DFT results

crystal & space group & system & theory & result \\
\hline
PdPtGeSi & Pm & m/n superlattice, m = 1, n = 1 & r2SCAN meta-GGA & density 10.67 g/cm³; mean distance to the nearest neighbour 2.447 Å; lattice constant a 5.669 Å; lattice constant b 3.612 Å; lattice constant c 6.115 Å; β of the conventional cell 90.14 ° \\
MnCrRhCo & P4/mmm & m/n superlattice, m = 2, n = 2 & PET-OMat-S (machine-learned potential) & formation energy 0.03 eV per atom \\